Simulation summary

WGeSi in Cmcm, -1% biaxial strain in the (010) plane | r2SCAN meta-GGA | volume per atom: 14.0 Å3/atom
Se1 Sn1, 2D sheet, ε_biax = +1.5% in plane | DFT (PBE) | ionization potential (IP): 4.54 eV
Hf1 O6 Sr2 Ti1 in P4/mmm | TPSS | ΔHf: -3.31 eV atom⁻¹
Co1 Ni3 Si8 in Pmmm, +1% isotropic strain within the (001) plane | DFT (PBE) | volume per atom: 13.4 Å3/atom
zinc blende HgTe | rSCAN | ΔHf: -0.20 eV atom⁻¹ [lab value: formation enthalpy -7.6 kcal/mol (298 K)]
Al1 As1 Ga3 P2 Sb1 in Aem2 | DFT-LDA (remark: doubtful) | directionally averaged hole effective mass (harmonic mean): 0.288 m_0
In1 Se1, 2D sheet, ε_biax = -1.5% in plane | HSE06@PBE | ionization potential (IP): 6.47 eV
C5 Pb1 Si5 Sn1 in Pm | MS2 | calculated energy band gap: 0.00 eV
Li8HfO6 in R-3 | GLLB-SC | directionally averaged hole effective mass (harmonic mean): 1.591 m_0
Fe1 La2 O6 Ti1 in Fm-3m | vdW-DF-cx | magnetization M: 0.40 μB/atom
Ba3 Nb2 O9 Pb1 in P63/mmc | DFT (PBEsol) | calculated energy band gap: 2.65 eV
Ga1 In1 Se1 Te1, 2D sheet, ε_biax = -1.2% in plane | AM05 | directionally averaged hole effective mass (harmonic mean): 0.206 m_0 | elastic strain energy: 2.055 meV atom⁻¹ | mean in-plane stress (σxx + σyy)/2 (negative in compression): -0.782 N/m